## BaMo(PO4)2 (C2/m), bands: r2scan, kelvin: 1200
r²SCAN+DMFT on the frontier bands at 1200 K, paramagnetic results
paramagnetic DMFT energy gap in a low-energy model of the frontier bands: 3.2 eV
screened local moment along a single axis in paramagnetic frontier-band DMFT: 2 μ_B

## NbO₄Ru (I4₁md), bands: r2scan, kelvin: 600
r²SCAN+DMFT on the frontier bands at 600 K, paramagnetic results
paramagnetic DMFT energy gap in a low-energy model of the frontier bands: 0.0 eV
screened local moment along a single axis in paramagnetic frontier-band DMFT: 0.8 μ_B